- diamond cubic Si, O interstitial defect neighboring In on a lattice site, charge 0, Cs symmetry, local vibrational mode: the highest of 2, an asymmetric Si-O-Si stretch: HSE06 at r²SCAN's lattice harmonic wavenumber for a supercell of 64 lattice sites with single-k-point sampling 1070 cm^-1